DFT results

The W_Si defect in nickel silicide Ni₃Si (space group Pm3̄m, no. 221) (rich limits from the elemental reference phases or the onset of spontaneous vacancy formation, neglecting secondary compound phases) was studied in optB86b-vdW on r2SCAN geometries (remark: not checked against measurements), where its W impurity formation energy in the Ni-rich limit, referenced to bulk W equals -0.28 eV and its W impurity formation energy in the Si-rich limit, referenced to bulk W equals 1.53 eV.
Within r2SCAN, the (Hᵢ + Va_N) complex in zinc-blende BN (charge 0, C3v symmetry, local vibrational mode: the only one, mainly a stretch of B-H) is found to have a KE(defect H)/KE(mode) of 0.93, a fraction of the mode's kinetic energy on a B atom 1.10 Å from the defect's H atom of 0.07 and an angle of the mode eigenvector to a ⟨111⟩ axis at the defect's hydrogen atom of 0 degrees.
Within RPBE on r2SCAN geometries, Mo on Al's site in IrAl (space group Pm-3m) (remark: not checked against measurements) is found to have a defect formation energy of dissolved Mo, chemical potentials fixed by bulk Mo and bulk Al of 3.40 eV.
Within ωB97M-V with measured sublimation enthalpies, the net reaction Rh(CH₂CHCH₂)₃ (gas) + 3/2 CH₃OH (gas) ⟶ Rh (solid) + 3 CH₃CHCH₂ (gas) + 3/2 HCHO (gas) (remark: this method missed its lab check) is found to have a reaction enthalpy at 298 K of -1.04 eV.
Within r2SCAN-D4/SMD//B3LYP-D4, F⁻-induced Ti–O bond scission in the TiO₂ model cluster TiF₃-OTi(OH)₃ in water (extra explicit waters: 3, etchant: 1 M, path: new group binds to the metal first) (remark: this method missed its lab check; the change with temperature is unreliable; the metal has fewer neighbors than in many solids, so may react far more easily than its film; the metal may hold too few waters; ωB97M-V's barriers on metals are below measured ones; forms with a further bridge, which can be much lower, were left out) is found to have a log10 of the Eyring rate constant per bond (s⁻¹) at 80 °C and 1 M etchant of 5.5.
the gas-phase reaction Hf(CH3O)(MeCp)2(CH3) + cyclo[CH2SiH2CH2SiH2] → Hf(CH2SiH2CH2SiH2(cyclo[CHCHCHCHC(CH3)]))(CH3O)(MeCp)(CH3) (second reactant: a molecular model of a carbosilane ring of two Si; surface modeled: a low-k organosilicate) was studied in ωB97X-D3(BJ), where its r(Hf···C) in the product (cleaved bond) equals 4.39 angstrom, its Mayer bond index for the cleaved Hf-C bond in the product equals 0.00, its interatomic distance R(Hf-C) of the newly created bond in the product equals 2.24 angstrom, its Mayer bond order of the new Hf-C bond in the product equals 0.90, its interatomic distance R(Si-C) of the newly created bond in the product equals 1.89 angstrom and its Mayer bond order of the new Si-C bond in the product equals 0.92.
The (Si_Al + Cl_O) complex in corundum (Al₂O₃) (charge +1, spin 1/2, about C1 symmetry, nucleus: Si with 3 O at 1.68 to 1.73 Å and 1 Cl at 2.38 Å, part of the defect and with the most spin) was studied in HSE06 (remark: this charge is never the stable one), where its spin density integrated over the atom's Voronoi cell equals 0.517 electrons, its integrated s spin density inside the atomic PAW sphere equals 0.232 electrons, its p-orbital spin population in the atom's PAW sphere equals 0.148 electrons and its d-orbital spin population in the atom's PAW sphere equals 0.010 electrons.
Within r2SCAN, molecular N₂ at an interstitial site in a-In-Zn-O (In:Zn atomic ratio 1:3) (at a site beside a void where it rests at charge 0 as an N2 molecule, with N bonded to In at 2.47 Å, and N bonded to Zn at 2.18 Å, Fermi level at the conduction band minimum, against N2 gas) (remark: a learned potential made the glass; not checked against measurements; without dispersion; one site in one model; includes a lasting rearrangement of the glass) is found to have a defect formation energy E^f[X^q] for q = 0 of 1.28 eV.
A surface Ir atom (bonded to 9 Ir, and to C of the adsorbate; 0.2 Å above the adsorbate-free surface's top heavy atom; one of 3 alike) beside intact adsorbed Co(CO)3(NO) on uncovered (111) face of iridium (coverage 0.98 × 10¹⁴ cm⁻²) was studied in PBEsol ΔSCF on r2SCAN+rVV10 geometries (remark: its lab check passed, but had no case like this; at best metastable, as a reacted form is lower), where its BE(Ir 4f7/2) relative to the Fermi edge with single-line experimental calibration equals 60.84 eV and its Ir 4f7/2 binding energy shift relative to the substrate peak equals 0.03 eV.
The As_Sn defect in cassiterite (SnO₂) (in the q = +1 charge state) was studied in r2SCAN + T-matrix (remark: not checked against measurements; the defect's scattering is probably a little low; a charged defect's resonance can depend on the cell's size), where its lowest-lying phonon scattering resonance frequency, phase-shift derived, sharp or broad equals 4.8 THz.
Within HISS, N on Si's site with added H near the interface of nitrided SiO2 on Si(001) (2.6 Å deep in Si, measured from interface 1) (remark: one site in one model; includes a wider rearrangement of the stack; the passivant doesn't stay bonded at the defect; not checked against measurements) is found to have an energy of the passivation reaction with respect to free H₂ molecules, for a Fermi level at the center of the Si bandgap (negative values exothermic) of -1.67 eV.
An O atom (neighbours In at 2.12 Å (which has 6 O), In at 2.15 Å (5 O), In at 2.20 Å (6 O), In at 2.27 Å (5 O)) in amorphous InGaZnO_x (In/Ga/Zn molar ratio 10/1/1) (defect-free quenched configuration #7) was studied in r2SCAN (remark: not checked against measurements; a learned potential made the glass), where its O 1s binding energy shift without final-state effects, relative to the O average in the defect-free film equals -0.05 eV.